{"compound": "WCoB", "space_group": "Pnma", "method": "GGA-PBE", "density [g/cm³]": 13.65, "cohesive energy [eV/atom]": 6.99, "states at Fermi level [per eV per atom]": 0.22, "observed": "density 13.69 g/cm³"}
{"compound": "orthorhombic AgPb₂BiSe₄ (silver lead bismuth selenide)", "space_group": "Cmmm, no. 65", "method": "r²SCAN+rVV10", "shear modulus [GPa]": 24, "Young's modulus [GPa]": 63}
{"compound": "cubic MnAuSb (manganese gold antimonide)", "space_group": "F4̄3m, no. 216", "method": "r²SCAN", "computed band gap [eV]": 0.0}
{"compound": "triclinic BiTe₂Br₄", "space_group": "P1̄, no. 2", "method": "r²SCAN+rVV10", "volume [Å³/atom]": 35}
{"compound": "tetragonal BaCu₂As₂ (barium copper arsenide)", "space_group": "I4/mmm, no. 139", "method": "r²SCAN", "volume [Å³/atom]": 21}
{"compound": "monoclinic CuCo₂FeS₄ (copper cobalt iron sulfide)", "space_group": "C2, no. 5", "system": "transition: Néel", "method": "r²SCAN linear response, Monte Carlo", "Néel temperature by linear response [K]": 502}
{"compound": "MnRhO3", "space_group": "C2", "method": "r²SCAN+U", "largest atomic moment [μB]": 3.46, "magnetisation [T]": 0.00, "lead of parallel spins over the best other order [meV per magnetic atom]": -2}
{"compound": "hexagonal ThPtSn intermetallic", "space_group": "P6₃mc, no. 186", "method": "r²SCAN", "net moment [μB/atom]": 0.0}